Simulation summary

With DFT (r2SCAN), we obtain for Mg2Ni2In [C2/c] a reflectivity for light of wavelength 450 nm of 55 %, a reflectivity for light of wavelength 550 nm of 57 %, a reflectivity for light of wavelength 633 nm of 61 % and a reflectivity for light of wavelength 650 nm of 61 %.
With DFT (r2SCAN), we obtain for purple plague (AuAl2) [Fm-3m] a reflectivity for light of wavelength 450 nm of 31 %, a reflectivity for light of wavelength 550 nm of 19 %, a reflectivity for light of wavelength 633 nm of 78 % and a reflectivity for light of wavelength 650 nm of 82 %.